Calculated properties

crystal & symmetry & system & method & remark & result \\
\hline
Hf$_5$Sn$_3$ & P6$_3$/mcm & r²SCAN geometry & HSE06 hybrid DFT & - & ballistic conductance per area (across the (0001) plane) 0.331 ×10¹⁵ S/m²; ballistic conductance per area (across the (10-10) plane) 0.219 ×10¹⁵ S/m²; ballistic conductance per area (across the (11-20) plane) 0.218 ×10¹⁵ S/m²; ballistic conductance per area (across the (10-11) plane) 0.302 ×10¹⁵ S/m² \\
GaZr & I4$_1$/amd & r²SCAN geometry & r²SCAN with spin–orbit coupling & - & ballistic conductance per area (across the (001) plane) 0.218 ×10¹⁵ S/m²; ballistic conductance per area (across the (100) plane) 0.449 ×10¹⁵ S/m²; ballistic conductance per area (across the (110) plane) 0.424 ×10¹⁵ S/m²; ballistic conductance per area (across the (101) plane) 0.443 ×10¹⁵ S/m²; ballistic conductance per area (across the (111) plane) 0.422 ×10¹⁵ S/m² \\
alpha-Al$_{11}$La$_3$ & - & r²SCAN geometry, a < b < c setting & DFT (PBEsol) & - & ballistic conductance per area (across the (111) plane) 0.304 ×10¹⁵ S/m² \\
Li$_8$Pb$_3$ & R$\bar{3}$m & r²SCAN geometry & LAK & - & ballistic conductance per area (across the (0001) plane) 0.221 ×10¹⁵ S/m²; ballistic conductance per area (across the (10-10) plane) 0.361 ×10¹⁵ S/m²; ballistic conductance per area (across the (11-20) plane) 0.358 ×10¹⁵ S/m²; ballistic conductance per area (across the (10-11) plane) 0.356 ×10¹⁵ S/m² \\
La$_3$N$_6$Nb$_2$ & I4/mmm & r²SCAN geometry & DFT (PBEsol) & - & ballistic conductance per area (across the (001) plane) 0.0514 ×10¹⁵ S/m²; ballistic conductance per area (across the (100) plane) 0.257 ×10¹⁵ S/m²; ballistic conductance per area (across the (110) plane) 0.275 ×10¹⁵ S/m²; ballistic conductance per area (across the (101) plane) 0.253 ×10¹⁵ S/m²; ballistic conductance per area (across the (111) plane) 0.272 ×10¹⁵ S/m² \\
Al6Re & Cmcm & r2SCAN structure, axes b < a < c & DFT (PBEsol) & - & ballistic conductance per area (across the (111) plane) 0.256 ×10¹⁵ S/m² \\
β-MoB & Cmcm & - & DFT (PBEsol) & not checked against measurements & ballistic conductance per area (across the (001) plane) 1.25 ×10¹⁵ S/m²; ballistic conductance per area (across the (100) plane) 0.942 ×10¹⁵ S/m²; ballistic conductance per area (across the (010) plane) 1.01 ×10¹⁵ S/m²; ballistic conductance per area (across the (110) plane) 0.960 ×10¹⁵ S/m²; ballistic conductance per area (across the (101) plane) 1.07 ×10¹⁵ S/m²; ballistic conductance per area (across the (011) plane) 1.20 ×10¹⁵ S/m² \\
Al$_2$BaSi$_2$ & Pnma & structure optimized with r2SCAN, axes chosen so that c > a > b & r2SCAN meta-GGA & its Fermi surface is small, so slight doping could change this greatly & ballistic conductance per area (across the (111) plane) 0.0511 ×10¹⁵ S/m² \\
CdPPd$_5$ & P4/mmm & r²SCAN geometry & DFT (PBEsol) & - & ballistic conductance per area (across the (001) plane) 0.539 ×10¹⁵ S/m²; ballistic conductance per area (across the (100) plane) 0.425 ×10¹⁵ S/m²; ballistic conductance per area (across the (110) plane) 0.462 ×10¹⁵ S/m²; ballistic conductance per area (across the (101) plane) 0.479 ×10¹⁵ S/m²; ballistic conductance per area (across the (111) plane) 0.478 ×10¹⁵ S/m² \\
Ag$_2$AlLi & Fm$\bar{3}$m & r²SCAN geometry & DFT (PBEsol) & - & ballistic conductance per area (across the (001) plane) 0.856 ×10¹⁵ S/m²; ballistic conductance per area (across the (110) plane) 0.843 ×10¹⁵ S/m²; ballistic conductance per area (across the (111) plane) 0.870 ×10¹⁵ S/m² \\
C$_2$WY & Pnma & structure optimized with r2SCAN, axes chosen so that c > a > b & DFT (PBEsol) & - & ballistic conductance per area (across the (001) plane) 0.369 ×10¹⁵ S/m²; ballistic conductance per area (across the (100) plane) 0.261 ×10¹⁵ S/m²; ballistic conductance per area (across the (010) plane) 0.403 ×10¹⁵ S/m²; ballistic conductance per area (across the (110) plane) 0.375 ×10¹⁵ S/m²; ballistic conductance per area (across the (101) plane) 0.302 ×10¹⁵ S/m²; ballistic conductance per area (across the (011) plane) 0.397 ×10¹⁵ S/m² \\
La2Pd2Pb & P4/mbm & r2SCAN structure & DFT (PBEsol) & - & ballistic conductance per area (across the (001) plane) 0.393 ×10¹⁵ S/m²; ballistic conductance per area (across the (100) plane) 0.356 ×10¹⁵ S/m²; ballistic conductance per area (across the (110) plane) 0.367 ×10¹⁵ S/m²; ballistic conductance per area (across the (101) plane) 0.407 ×10¹⁵ S/m²; ballistic conductance per area (across the (111) plane) 0.411 ×10¹⁵ S/m² \\
D019 Ir$_3$Mo & - & - & TASK & not checked against measurements & ballistic conductance per area (across the (0001) plane) 0.789 ×10¹⁵ S/m²; ballistic conductance per area (across the (10-10) plane) 0.774 ×10¹⁵ S/m²; ballistic conductance per area (across the (11-20) plane) 0.770 ×10¹⁵ S/m²; ballistic conductance per area (across the (10-11) plane) 0.871 ×10¹⁵ S/m²; ballistic conductance per area (mean over all planes) 0.830 ×10¹⁵ S/m² \\
LiRhGa2 & Fm-3m & - & r²SCAN (VASP) & not checked against measurements & ballistic conductance per area (across the (001) plane) 0.924 ×10¹⁵ S/m²; ballistic conductance per area (across the (110) plane) 0.891 ×10¹⁵ S/m²; ballistic conductance per area (across the (111) plane) 0.922 ×10¹⁵ S/m²; ballistic conductance per area (mean over all planes) 0.912 ×10¹⁵ S/m² \\
MgPd$_2$ & Pnma & structure optimized with r2SCAN, axes chosen so that c > a > b & r2SCAN meta-GGA & - & ballistic conductance per area (across the (111) plane) 0.399 ×10¹⁵ S/m² \\
NbPd$_2$ & Immm & r²SCAN geometry, a < b < c setting & HSE06 hybrid DFT & - & ballistic conductance per area (across the (001) plane) 0.577 ×10¹⁵ S/m²; ballistic conductance per area (across the (100) plane) 1.01 ×10¹⁵ S/m²; ballistic conductance per area (across the (010) plane) 0.888 ×10¹⁵ S/m²; ballistic conductance per area (across the (110) plane) 0.993 ×10¹⁵ S/m²; ballistic conductance per area (across the (101) plane) 0.999 ×10¹⁵ S/m²; ballistic conductance per area (across the (011) plane) 0.844 ×10¹⁵ S/m² \\